Computed values

When substitutional Al on Si site 1 (1 Ge and 3 Si neighbors) in layer 4 of the a-Ti<sub>0.50</sub>(Si,Ge)0.50/Si<sub>0.5</sub>Ge<sub>0.5</sub> interface (sample 3) is calculated with PET-MAD (a learned potential, unrelaxed), the segregation energy relative to the bulk is 0.18 eV.

We ran r²SCAN (CP2K, on a learned potential's structure, spin orbit: False) on Ga hopping along Ge(for Si²⁺)-O-Si²⁺ at a Si(001)/SiO2 interface, model B (across 13: Si-O-Si 143°) at +3.0% strain and found that its reaction energy ΔE for the diffusion step is 1.12 eV and its activation energy for migration is 1.41 eV.

When the (210) symmetrical tilt boundary (Σ = 5) in iridium is calculated with LDA (SIESTA, unrelaxed, basis: double-ζ polarised), the RA product is 0.4552 fΩ m².

We ran HSE06 (our DFT code) on O on Pt(111) (remark: may be unconverged) and found that its Δφ(θ = 1/4 ML) is 0.15 eV.

We ran r²SCAN (VASP, relaxed) on substitutional B on Si site 1 (1 Ge and 3 Si neighbors) in layer 4 of the a-Ti<sub>0.50</sub>(Si,Ge)0.50/Si<sub>0.5</sub>Ge<sub>0.5</sub> interface (sample 2) and found that its segregation energy relative to the bulk is -0.365 eV, its Φ<sub>Bn</sub> shift is 0.559 eV and its change in volume relative to the undoped structure is -15.3 Å^3.

We ran PET-MAD (a learned potential, unrelaxed) on P for Si in plane 2 (site 3, with 1 Ti, 2 Ge and 2 Si as neighbours) at a contact of amorphous Ti0.50(Si,Ge)0.50 on Si0.5Ge0.5, sample 2 and found that its segregation energy relative to the bulk is -0.237 eV.

When Si hopping along Si⁰-Si²⁺-O at a Si(110)/SiO2 interface, model C (entry 49: Si-Si 2.38 Å, Si-O-Si 141°) at -5.0% strain is calculated with PET-MAD (a learned potential), the formation energy with respect to the atom in crystalline silicon is 4.45 eV and the activation energy for migration is 0.167 eV.

When the insertion of SiF2 into H3Si-PH2 is calculated with CCSD(T) at the basis limit, the BE of the complex is 12.95 kJ/mol, the energy of the insertion transition state relative to the free reactants is 85.64 kJ/mol and the overall reaction energy is -127.39 kJ/mol.

When Sn-doped a-Zr<sub>0.50</sub>Si<sub>0.50</sub>/Si contact sample 2 (dopant on Si site 2, layer 2, coordination: 1 Zr + 4 Si) is calculated with r²SCAN (VASP, relaxed), the segregation energy relative to the bulk is -0.443 eV, the Φ<sub>Bn</sub> shift is -0.0116 eV and the change in volume relative to the undoped structure is 8.82 Å^3.

When substitutional Sb on Si site 4 of plane 2, with 4 Si nearest neighbors, in sample 2 of an amorphous Pt<sub>0.50</sub>Si<sub>0.50</sub> contact to Si is calculated with r²SCAN (VASP, relaxed), the segregation energy relative to the bulk is -0.991 eV, the Φ<sub>Bn</sub> shift is -0.348 eV and the change in volume relative to the undoped structure is 10.0 Å^3.

When O<sub>2</sub> on O-precovered 1 ML Os/Ir(111) (3/4 ML O, -1.5% strain) is calculated with BEEF-vdW (Quantum ESPRESSO) (remark: may be unconverged), the work function of the surface without the incoming O<sub>2</sub> is 6.23 eV.

When substitutional In on Si site 1 of plane 2, with 4 Si nearest neighbors, in sample 2 of an amorphous Ti<sub>0.33</sub>Si<sub>0.67</sub> contact to Si is calculated with a tunnelling model on HSE06 with spin–orbit coupling, the base-10 logarithm of the contact resistivity in Ω·cm² is -8.82.

When Li hopping along Si⁰-Si²⁺-O at a Si(001)/SiO2 interface, model A (entry 12: Si-Si 2.33 Å, Si-O-Si 138°) at +2.0% strain is calculated with PET-MAD (a learned potential), the reaction energy ΔE for the diffusion step is 0.541 eV and the activation energy for migration is 0.762 eV.

When a Σ27(552) grain boundary in Mo, second form, with S for its roomy atom and S for its tight atom is calculated with PET-MAD (a learned potential), the segregation energy per point defect is -1.64 eV and the excess volume per unit grain boundary area is 1.05 angstrom.

We ran CCSD(T) (PySCF, jul-cc-pV(D+d)Z) on H<sub>3</sub>Si–OH bond insertion by Si(OH)<sub>2</sub> and found that its BE of the complex is 17.25 kJ/mol, its energy of the insertion transition state relative to the free reactants is 45.61 kJ/mol and its overall reaction energy is -136.30 kJ/mol.

We ran PET-MAD (a learned potential) on Al migration along O-Si⁴⁺-O at the Si(001)/SiO<sub>2</sub> interface (model B, around site 3, Si-O-Si angles 123° and 134°) and found that its formation energy with respect to the atom in crystalline silicon is 1.03 eV and its reaction energy ΔE for the diffusion step is -1.14 eV.